Calculated properties

[DFT (PBE)] hexagonal Rh-Co-Ag compound RhCo₄Ag (P6̄, No. 174): total magnetic moment per atom = 1.30 μB per atom
[r2SCAN meta-GGA] orthorhombic cesium nickel iron fluoride CsNiFeF₆ (Imma, No. 74): total magnetic moment per atom = 0.00 μB per atom
[r2SCAN meta-GGA] tetragonal V-Fe-Co compound VFe₂Co (P4/mmm, No. 123) (remark: doubtful): total magnetic moment per atom = 1.32 μB per atom
[RPBE] rhombohedral silver vanadium telluride AgVTe₂ (R3̄m, No. 166) (remark: not the ground state): total magnetic moment per atom = 0.52 μB per atom
[DFT (PBE)] cubic copper aluminum chromium sulfide CuAlCr₄S₈ (F4̄3m, No. 216), at 12 GPa: total magnetic moment per atom = 0.85 μB per atom
[DFT (PBE)] trigonal MgMn₅S₃Se₃ (P3m1, No. 156), +1.5% biaxial strain in the (10-10) plane: total magnetic moment per atom = 2.08 μB per atom
[SCAN] tetragonal Ru-Co-Ni compound RuCo₂Ni (P4/mmm, No. 123): total magnetic moment per atom = 1.40 μB per atom
[r2SCAN meta-GGA] orthorhombic NiCrO₄ (nickel chromate) (Cmcm, No. 63), +0.5% uniaxial strain along [100]: total magnetic moment per atom = 0.33 μB per atom
[PBE+D3(BJ)] VSnS2Se2 (P3m1), +1.6% biaxial strain in the (0001) plane, other dimensions held: total magnetic moment per atom = 0.17 μB per atom
[optB86b-vdW+U] spinel zinc chromite, +2.4% biaxial strain in the (001) plane (remark: not the ground state): total magnetic moment per atom = 0.86 μB per atom
[SCAN] hexagonal GeOS₄V₃ (P6̄m2, No. 187): total magnetic moment per atom = 0.98 μB per atom
[PW91] tetragonal Co-Ni-In compound Co₂NiIn (I4/mmm, No. 139): total magnetic moment per atom = 0.76 μB per atom
[DFT (PBEsol)] Mn3FeSi4 (R3): total magnetic moment per atom = 0.34 μB per atom
[r2SCAN meta-GGA] trigonal Co-Cu compound CoCu (P3m1, No. 156), -1.5% biaxial strain in the (0001) plane: total magnetic moment per atom = 0.87 μB per atom
[PBE+U] Sr3ScMnO6 (C2/c): total magnetic moment per atom = 0.36 μB per atom
[DFT (PBEsol)] tetragonal Ni-Co-Cu-Al compound NiCo₂CuAl₂ (P4̄m2, No. 115): total magnetic moment per atom = 0.50 μB per atom